Computed values

We ran PBE+D3(BJ) on the point defect Sb_S in TaMoS2Se2 (P-6m2, No. 187) (-3% biaxial strain in the (0001) plane (indexed on the ordered cell), 1 in 8) and found that its ΔE_sub is 2.2 eV.
We ran PBEsol on the point defect Pt_Ni in B20 nickel monosilicide (P213, No. 198) (1 out of 16) and found that its ΔE_sub is 0.4 eV.
We ran r2SCAN on C substituting for N in cubic Hf3N4 (I-43d) (1 in 16) (remark: doubtful: it includes the strain energy of another functional's geometry) and found that its ΔE_sub is 3.6 eV.
We ran PBE on S substituting for F in Sc2H3F3 (R32) (1 in 12) and found that its ΔE_sub is 4.9 eV.
When the point defect N_O in LiCuAg6O4 (C2, No. 5) (1 out of 8) is calculated with MACE-MPA-0+D3(BJ) (machine-learned potential), the ΔE_sub is 2.8 eV.
We ran PBE on the point defect Si_Ge in LiBe2PbGe (P4/nmm, No. 129) (1 out of 6) and found that its ΔE_sub is 0.0 eV.
We ran PET-OMat-S (machine-learned potential) on the point defect Cl_S (next to 3 Sc) in a sheet of Sc2Ge2S5 (1 out of 20) and found that its ΔE_sub is -0.7 eV.
We ran r²SCAN+rVV10 on the point defect S_Se (next to 6 Sb) in GeSb2Se4 (R3m, No. 160) (1 out of 16) (remark: doubtful: it includes the strain energy of another functional's geometry) and found that its ΔE_sub is -0.1 eV.
When the point defect C_N in δ′-dititanium nitride (1 out of 10) is calculated with PET-OMat-S (machine-learned potential), the ΔE_sub is 2.0 eV.
We ran PET-OMAD-S (machine-learned potential) on the point defect W_V (next to 6 N) in RuVCN (P3m1, No. 156) (1 out of 8) and found that its ΔE_sub is 1.3 eV.
When the point defect Sb_Sn in SnPtTe4 (P2/m, No. 10) (1 out of 4) is calculated with PBE+D3(BJ), the ΔE_sub is 0.4 eV.
When the point defect I_Se in 1T-tin diselenide (P-3m1, No. 164) (1 out of 18) is calculated with LDA (remark: doubtful: it includes the strain energy of another functional's geometry), the ΔE_sub is -0.4 eV.
When Sb substituting for Te in Sn2S3Te (P3m1) (1 in 4) is calculated with MACE-MPA-0 (machine-learned potential) (remark: doubtful: it includes the strain energy of another functional's geometry), the ΔE_sub is 0.7 eV.
We ran PET-OMat-S (machine-learned potential) on the point defect In_Zn in ZnN2H4Se (P21, No. 4) (1 out of 4) and found that its ΔE_sub is 0.8 eV.
We ran r2SCAN on the point defect Ge_B (site 3 of 5) in GaB5P3As3 (P3m1, No. 156) (1 out of 15) and found that its ΔE_sub is 1.7 eV.
We ran r2SCAN on the point defect Zr_Hf in HfNbC2 (P4/mmm, No. 123) (1 out of 8) and found that its ΔE_sub is 0.3 eV.
We ran PBE on Ga substituting for Mg in MgSiO3 (C2/m) (1 in 6) and found that its ΔE_sub is 4.2 eV.
We ran MACE-MPA-0 (machine-learned potential) on the point defect Mn_Si (next to 4 C) in Ge2SiC (P3m1, No. 156) (1 out of 8) and found that its ΔE_sub is 1.5 eV.
When the point defect Cu_Au in Mg5Au (R32, No. 155) (1 out of 4) is calculated with PBE (remark: doubtful: it includes the strain energy of another functional's geometry), the ΔE_sub is 1.4 eV.
When the point defect S_P (next to 4 Al) in InAlPSb (P-4m2, No. 115) (1 out of 8) is calculated with SevenNet-0 (machine-learned potential), the ΔE_sub is -0.6 eV.
When Fe substituting for Ga in GaF3 (R-3c) (1 in 8) is calculated with PBE, the ΔE_sub is 1.8 eV.
When Sb substituting for Sn (next to 1 Si and 3 Sn) in Sn2Si3 (C2/m) (1 in 12) is calculated with r2SCAN, the ΔE_sub is 0.4 eV.
When the point defect Al_Si (next to 3 Ge and 1 Si) in ordered Ge0.4Si0.6 (P-1, No. 2) (1 out of 18) is calculated with PBE (remark: doubtful: it includes the strain energy of another functional's geometry), the ΔE_sub is 0.4 eV.
When the point defect Sn_Al (next to 2 Co and 6 Ni) in CoNi2Al3 (P-3m1, No. 164) (1 out of 18) is calculated with PBEsol, the ΔE_sub is 1.5 eV.
We ran MACE-MPA-0 (machine-learned potential) on the point defect O_N in Hf4CN3 (Pm-3m, No. 221) (1 out of 12) and found that its ΔE_sub is -1.3 eV.
We ran r2SCAN on the point defect Sb_Ru in four-layer hexagonal barium ruthenate (1 out of 8) (remark: doubtful: it includes the strain energy of another functional's geometry) and found that its ΔE_sub is -0.9 eV.
We ran PBEsol on the point defect Ga_Al in B2 AlNi (Pm-3m, No. 221) (1 out of 16) and found that its ΔE_sub is 0.5 eV.
We ran PET-MAD-S 1.6 (machine-learned potential) on the point defect Sb_Ge (next to 3 Ge and 1 Si) in Ge2Si (C2/m, No. 12) (+0.5% biaxial strain in the (001) plane (cubic {311}), 1 in 24 substituted) and found that its ΔE_sub is 0.7 eV.
When the point defect Sn_Sb (site 2 of 2) in ordered Sb2Se1.5Te1.5 (P-1, No. 2) (1 out of 12) is calculated with LDA (remark: doubtful: it includes the strain energy of another functional's geometry), the ΔE_sub is -0.2 eV.
We ran r2SCAN on the point defect Cu_Mn in MnZnS2 (P4/mmm, No. 123) (1 out of 8) (remark: doubtful: it includes the strain energy of another functional's geometry) and found that its ΔE_sub is 1.1 eV.
When N substituting for O in stishovite (SiO2) (P42/mnm) (1 in 16) is calculated with PBEsol, the ΔE_sub is 4.6 eV.
We ran LDA on As substituting for S (site 7 of 7) in Sn4S7Se (P3m1) (1 in 21) (remark: doubtful: it includes the strain energy of another functional's geometry) and found that its ΔE_sub is 1.9 eV.